Within r2SCAN, SiAlON glass (28.1 at.% Si, 13.8 at.% Al, 20.3 at.% O and 37.7 at.% N) (remark: a learned potential made the glass) is found to have a static k value of 8.65.
Within r2SCAN, indium germanium aluminum oxide glass (Ge/(In+Ge+Al) = 0.3, Al/(In+Ge+Al) = 0.11) (remark: a learned potential made the glass) is found to have a static k value of 13.8.
SiBON glass (28.1 at.% Si, 13.2 at.% B, 24.1 at.% O and 34.6 at.% N) was studied in r2SCAN with HSE06's shift (remark: a learned potential made the glass), where its calculated Tauc bandgap E$_{g}$ equals 4.69 eV and its n at 633 nm equals 1.782.
Within HSE06, amorphous Si45Al30Y25 oxide (remark: a learned potential made the glass) is found to have a calculated energy gap including band tails of 5.80 eV.
Ge–Si–Sb–Se–S glass (22 at.% Ge, 7 at.% Si, 5 at.% Sb, 13.2 at.% Se and 52.8 at.% S) was studied in r2SCAN+D3 (remark: a learned potential made the glass), where its energy of formation equals -0.326 eV/atom.
Within r2SCAN, amorphous Hf42Al29Zr20La9 oxynitride with 5% N (remark: a learned potential made the glass) is found to have a static k value of 18.0.
Within r2SCAN+rVV10, amorphous In62Al16Ga15Sn7 oxide (remark: a learned potential made the glass) is found to have a density of 6.154 g/cm^3, a Young's modulus of 119 GPa, an average coordination number of the cations of 5.31, an avg. bond length of 2.073 Å and a formation energy E$_{f}$ of -2.04 eV/atom.
Ge–Se glass (27 at.% Ge and 73 at.% Se) was studied in r2SCAN with HSE06's shift (remark: a learned potential made the glass), where its n at 1550 nm equals 2.395.
Within r2SCAN+rVV10, aluminum hafnium zirconium silicon oxide glass (Hf/(Al+Hf+Zr+Si) = 0.34, Zr/(Al+Hf+Zr+Si) = 0.12, Si/(Al+Hf+Zr+Si) = 0.1) (remark: a learned potential made the glass) is found to have a density of 5.791 g/cm^3, a Young's modulus of 136 GPa, an average coordination number of the cations of 5.37, an avg. bond length of 1.964 Å and a formation energy E$_{f}$ of -3.42 eV/atom.
hafnium scandium oxide glass (Sc/(Hf+Sc) = 0.17) was studied in r2SCAN (remark: a learned potential made the glass), where its static k value equals 18.6.
silicon boron lanthanum titanium oxide glass (B/(Si+B+La+Ti) = 0.21, La/(Si+B+La+Ti) = 0.15, Ti/(Si+B+La+Ti) = 0.15) was studied in r2SCAN with HSE06's shift (remark: a learned potential made the glass), where its calculated Tauc bandgap E$_{g}$ equals 4.65 eV and its n at 633 nm equals 1.698.
Within r2SCAN+rVV10, aluminum hafnium oxide glass (Hf/(Al+Hf) = 0.39) (remark: a learned potential made the glass) is found to have a density of 6.095 g/cm^3, a Young's modulus of 158 GPa, an average coordination number of the cations of 5.28, an avg. bond length of 1.946 Å and a formation energy E$_{f}$ of -3.43 eV/atom.
Within r2SCAN+rVV10, hafnium silicon aluminum titanium oxide glass (Si/(Hf+Si+Al+Ti) = 0.24, Al/(Hf+Si+Al+Ti) = 0.11, Ti/(Hf+Si+Al+Ti) = 0.11) (remark: a learned potential made the glass) is found to have a density of 6.403 g/cm^3, a Young's modulus of 117 GPa, an average coordination number of the cations of 5.42, an avg. bond length of 1.970 Å and a formation energy E$_{f}$ of -3.42 eV/atom.
tin gallium tungsten zinc oxide glass (Ga/(Sn+Ga+W+Zn) = 0.14, W/(Sn+Ga+W+Zn) = 0.14, Zn/(Sn+Ga+W+Zn) = 0.09) was studied in r2SCAN with HSE06's shift (remark: a learned potential made the glass), where its calculated Tauc bandgap E$_{g}$ equals 3.18 eV and its n at 633 nm equals 2.013.
In/Zn-doped SnO$_{2}$ glass (14 cation % In and 8 cation % Zn) was studied in r2SCAN with HSE06's shift (remark: a learned potential made the glass), where its n at 633 nm equals 2.081.
amorphous Hf59Sc25Lu16 oxide was studied in r2SCAN+rVV10 (remark: a learned potential made the glass), where its density equals 7.972 g/cm^3, its Young's modulus equals 130 GPa, its average coordination number of the cations equals 6.14, its avg. bond length equals 2.122 Å and its formation energy E$_{f}$ equals -3.75 eV/atom.